With PBE+D3(BJ), we obtain for Fe4AsPCl2 (space group P4mm) (spins ferromagnetic) a DOS within ~0.4 eV of E_F of 0.614 states/eV per atom, a degree of spin polarisation around E_F of -5.90 % and a highest spin magnetic moment among all atomic sites of 2.299 μB. Calculations on W₂Mo₂Se₃Te₅ (space group Pm, #6) (+1.5% (001) biaxial strain) with DFT-LDA yield a DOS within ~0.4 eV of E_F of 0.328 states/eV per atom.